Simulation summary

With rev-vdW-DF2, we obtain for the reaction TiCpCl3* → TiCpCl2* + Cl* on Al-terminated γ-TiAl(110) precovered with 3.7 CH3CH(CH2)CH3 per nm² (lateral cell area: 1.37 nm²) (remark: this method missed its lab check on clean surfaces' barriers; the surface itself rearranges; the barrier may be too high, as the path starts above the reactants' lowest state; the layer rearranges into a higher form than its reference, and a lower one may exist; may include a further rebuilding of the surface) a forward activation barrier from the adsorbed reactant of 0.77 eV. With r2SCAN+rVV10//rev-vdW-DF2, we obtain for the reaction MoH2Cp2* → MoH2(cyclo[CCHCHCHCH])(Cp)* + H* on Mo(110) precovered with 1.7 (Cp) per nm² (lateral cell area: 1.75 nm²) (remark: the same calculation in rev-vdW-DF2 missed its lab check on clean surfaces' barriers; an adsorbate's ring lies on the surface, and has nearly left its metal) a forward activation barrier from the adsorbed reactant of 1.00 eV. Calculations on the reaction Rh(acac)(cod)* → Rh(cyclo[CH2CH2CHCHCH2CHCHCH])(acac)* + H* on Rh(211) (acac: acetylacetonate, cod: 1,5-cyclooctadiene) with r2SCAN+rVV10//rev-vdW-DF2 (remark: the same calculation in rev-vdW-DF2 missed its lab check; the slab's lower magnetic state isn't used) yield a forward activation barrier from the adsorbed reactant of 0.38 eV and an apparent activation energy relative to the gas-phase reactant of -3.87 eV. Calculations on bond scission in (CH3)2NNH2* to give N(CH3)2* and NH2* on Ru(0001) with a pre-existing C2H5 adlayer of density 4.9 nm⁻² (lateral cell area: 1.02 nm²) with r2SCAN+rVV10//rev-vdW-DF2 (remark: the same calculation in rev-vdW-DF2 missed its lab check on clean surfaces' barriers; the layer has a lower arrangement that the search missed; the barrier may be too high, as the path starts above the reactants' lowest state; the search may have missed a lower arrangement of the layer) yield a forward activation barrier from the adsorbed reactant of 0.84 eV and a transition-state energy relative to that on the clean surface, both referenced to the gas phase of 1.37 eV. With RPBE//rev-vdW-DF2, we obtain for CHCF(ads) → CCF(ads) + H(ads) on the Ir(100) surface a forward activation barrier from the adsorbed reactant of 1.18 eV and an apparent activation energy relative to the gas-phase reactant of -2.46 eV. Calculations on the reaction TiCpCl3* → TiCpCl2* + Cl* on Si-terminated C54-TiSi2(111) precovered with 8.8 Si per nm² (lateral cell area: 1.36 nm²) with RPBE//rev-vdW-DF2 (remark: the reactant is unbound in this method, so this means little) yield a forward activation barrier from the adsorbed reactant of 0.77 eV. With rev-vdW-DF2, we obtain for the elementary step CHC(CH)O* → CHCO* + CH* on RuAl(110) with mixed Al/Ru termination (remark: this method missed its lab check) a forward activation barrier from the adsorbed reactant of 0.43 eV. With RPBE//rev-vdW-DF2, we obtain for Nb(CH3)3Cl2* dissociation to Nb(CH3)2Cl2* and CH3* on Si-precovered, Si-terminated NbSi2(10-12) (13.7 added atoms/nm²) (lateral cell area: 1.53 nm²) (remark: an adsorbed state may be short-lived; a ligand has nearly left the adsorbed molecule; the layer has a lower arrangement that the search missed; the barrier may be too high, as the path starts above the reactants' lowest state; the reactant is unbound in this method, so this means little) a forward activation barrier from the adsorbed reactant of 1.08 eV. With r2SCAN+rVV10//rev-vdW-DF2, we obtain for the reaction Al(CH3)2Cl* → Al(CH3)Cl* + CH3* on Al/Ni-terminated NiAl(110) precovered with 2.4 dmap per nm² (1.64 nm² cell, dmap: 1-dimethylamino-2-propoxide) (remark: the same calculation in rev-vdW-DF2 missed its lab check on clean surfaces' barriers; the layer has a lower arrangement that the search missed; the barrier may be too high, as the path starts above the reactants' lowest state; the layer rearranges into a higher form than its reference, and a lower one may exist) a forward activation barrier from the adsorbed reactant of 0.26 eV. With RPBE//rev-vdW-DF2, we obtain for CH3CHCHC* → CH2CHCHC* + H* on the Mo/Si-terminated (110) surface of tetragonal MoSi2 a forward activation barrier from the adsorbed reactant of 1.26 eV. With rev-vdW-DF2, we obtain for the reaction Cu(hfac)(cod)* → Cu(hfac)* + cod* on Al-terminated θ-CuAl2(001) precovered with 3.8 CH3 per nm² (1.83 nm² cell, cod: 1,5-cyclooctadiene, hfac: hexafluoroacetylacetonate) (remark: this method missed its lab check on clean surfaces' barriers; the surface itself rearranges; a bond is so stretched that an adsorbate may be little more than its pieces; an adsorbed state may be short-lived; it may split as it lands; the saddle has no imaginary mode on a rigid slab; the search may have missed a lower arrangement of the layer; further bonds break past the saddle) a forward activation barrier from the adsorbed reactant of 0.96 eV. With optB88-vdW//rev-vdW-DF2, we obtain for Si2H6* dissociation to SiH3SiH2* + H* on the (111) face of Si-terminated NiSi2 carrying 1.7 PF3 per nm² (lateral cell area: 1.15 nm²) (remark: the same calculation in rev-vdW-DF2 missed its lab check on clean surfaces' barriers) a forward activation barrier from the adsorbed reactant of 0.61 eV, an apparent activation energy relative to the gas-phase reactant of 0.07 eV and a transition-state energy relative to that on the clean surface, both referenced to the gas phase of -0.09 eV. Calculations on CH3CH2CH2N(CH3)CH3(ads) → CH3CHCH2N(CH3)CH3(ads) + H(ads) on Al-terminated Ni2Al3(10-11) with r2SCAN+rVV10//rev-vdW-DF2 (remark: the same calculation in rev-vdW-DF2 missed its lab check) yield a forward activation barrier from the adsorbed reactant of 1.03 eV and an apparent activation energy relative to the gas-phase reactant of -0.20 eV. Calculations on the SiHF3* → SiHF2* + F* elementary reaction on Si-terminated ZrSi2 ((021) facet, axes c < a < b) with r2SCAN+rVV10//rev-vdW-DF2 (remark: the same calculation in rev-vdW-DF2 missed its lab check; DFT didn't follow the whole path) yield a forward activation barrier from the adsorbed reactant of 0.45 eV and an apparent activation energy relative to the gas-phase reactant of 0.21 eV. Calculations on SiH3Cl* dissociation to SiH2Cl* + H* on the (111) face of Si-terminated CoSi2 carrying 3.6 CO per nm² (lateral cell area: 1.12 nm²) with RPBE//rev-vdW-DF2 (remark: DFT didn't follow the whole path; the reactant is unbound in this method, so this means little) yield a forward activation barrier from the adsorbed reactant of 0.86 eV. Calculations on the reaction cyclo[CCCHCHCH]* → CHCHCCCH* on Co/Si-terminated CoSi(100) precovered with 16.2 Si per nm² (lateral cell area: 1.17 nm²) with optB88-vdW//rev-vdW-DF2 (remark: the same calculation in rev-vdW-DF2 missed its lab check on clean surfaces' barriers; the surface itself rearranges; the layer rearranges into a lower form than its reference; the barrier may be far too high, as the path may not begin at the reactant's lowest pose; the layer is metastable) yield a forward activation barrier from the adsorbed reactant of 2.26 eV. With r2SCAN+rVV10//rev-vdW-DF2, we obtain for the reaction Hf(CH3NCH2)(N(CH3)2)2(Cp)* → Hf(N(CH3)2)2(Cp)* + CH3NCH2* on Hf/N-terminated HfN(100) (remark: the same calculation in rev-vdW-DF2 missed its lab check; only an estimate, as no saddle converged) a forward activation barrier from the adsorbed reactant of 0.92 eV. Calculations on the reaction Mo(CH3NCH2)(N(CH3)2)* → Mo(N(CH3)2)* + CH3NCH2* on Si-terminated Mo3Si(110) precovered with 14.8 Si per nm² (lateral cell area: 1.35 nm²) with RPBE//rev-vdW-DF2 (remark: the surface itself rearranges; the layer has a lower arrangement that the search missed; the saddle has no imaginary mode on a rigid slab) yield a forward activation barrier from the adsorbed reactant of 0.41 eV and an Ea,rev (from separately adsorbed products) of 1.36 eV.